DFT results

Crystal  Case  Method  Remark  Initial-state ΔBE(Hf 4f) vs. defect-free crystal (single atom at r = 2.7 Å from defect center) [eV]  Initial-state ΔBE(Hf 4f) vs. defect-free crystal (single atom at r = 3.4 Å from defect center) [eV]
monoclinic HfO₂  C–Si complex (C_O–Si_Hf), charge +2, on the O site with 3 Hf at 2.04 to 2.14 Å  DFT-r2SCAN  such values missed their lab check, which had only other elements; the frozen core may make Hf's shifts 10 to 20% too large  0.23  0.62